First-principles data

Calculations on L12 ScIr$_3$ in Pm$\bar{3}$m, cubic with DFT-PBEsol (remark: not checked against measurements) yield a Fermi surface area (both spin channels included) of 50.8 Å⁻², a ⟨v$_F$⟩ of 5.40 ×10⁵ m/s and a g(E$_F$), electronic density of states per atom at the Fermi level of 1.15 states/(eV atom).
Calculations on one impact of a neutral 14.3 eV Xe atom on clean Pt(111) surface (polar angle of incidence 45°, impact parameters of 1.53 Å and 1.54 Å with respect to two first-layer Pt atoms, surface temperature 0 K, evaluated when the force on the projectile peaks) with r2SCAN+rVV10 on r2SCAN geometries (remark: not checked against measurements; one trajectory, not a mean) yield a potential energy referenced to the undisturbed surface and a distant projectile of 4.23 eV.
With r2SCAN+rVV10//rev-vdW-DF2, we obtain for atomic H adsorbed on Al/Ni-terminated NiAl(110) precovered with 8.5 CO per nm² (slab area 0.94 × 10⁻¹⁴ cm² per cell) (remark: the same calculation in rev-vdW-DF2 missed its lab check on clean surfaces) a formation energy E$_f$ with respect to gaseous H$_2$ of 0.13 eV and a change in adsorbate binding energy from the clean surface (positive = weakened, negative = strengthened) of 0.58 eV.
Calculations on electron-impact dissociative attachment of AlCl(OSiH3) gas forming Al(OSiH3) and Cl⁻ with PBE0-D3(BJ)//ωB97X-D3(BJ) (remark: not checked against measurements) yield a 0 K thermochemical limit for the reaction of -0.45 eV.